Computed values

With r2SCAN meta-GGA, we obtain for N on O's site with added F near the interface of amorphous HfO2 on amorphous In2O3 (0.6 Å into the amorphous In2O3 from interface 1) (remark: one site in one model; shallow levels aren't counted; the defect moves or rebonds away from this site; a more oxidized form may be more stable; its depth differs with its charge) a stable charge across the gap of amorphous In2O3 of 4 e.